Computed values

## Sr5SSe4 [I4/mmm]
r²SCAN results
min. optical phonon freq. at Γ (imag. as negative): 44.43 cm-1
mean high-frequency relative permittivity: 4.606
zero-frequency electronic refractive index (directional average): 2.146
birefringence Δn (n_e − n_o): -0.001

## KLi2BN2 [I4/mmm]
GGA-PBEsol results
min. optical phonon freq. at Γ (imag. as negative): 94.67 cm-1
mean high-frequency relative permittivity: 3.576
directionally averaged lattice thermal conductivity κ_L at 300 K: 4.238 W/(m K)
phonon thermal conductivity κ_ph in the plane normal to c at 300 K: 4.875 W/(m K)
mean phonon thermal conductivity κ_ph at 300 K, excluding phonon-isotope scattering: 4.271 W/(m K)
zero-frequency electronic refractive index (directional average): 1.891

## tungsten dinitride [P-6m2], (10-10) biaxial strain, ε_∥ = +2.4%, ε_⊥ = 0
r²SCAN results
min. optical phonon freq. at Γ (imag. as negative): 520.4 cm-1
mean high-frequency relative permittivity: 14.01
zero-frequency electronic refractive index (directional average): 3.742

## TiFeO3 [Amm2]
GGA-PBEsol results
min. optical phonon freq. at Γ (imag. as negative): 95.52 cm-1

## Ca2Co2BSi [Immm], (100) plane strained biaxially by -3%
HSE results
min. optical phonon freq. at Γ (imag. as negative): 108.7 cm-1

## GaIn3As4 [P-3m1], under +1.5% shear between [1-100] and [0001]
GGA-PBEsol results
min. optical phonon freq. at Γ (imag. as negative): 41.66 cm-1

## Bi4Te3O4 [Amm2]
r²SCAN results
min. optical phonon freq. at Γ (imag. as negative): -69.12 cm-1

## Pd3CuSn2 [P4/mmm]
GGA-PBEsol results
min. optical phonon freq. at Γ (imag. as negative): 59.16 cm-1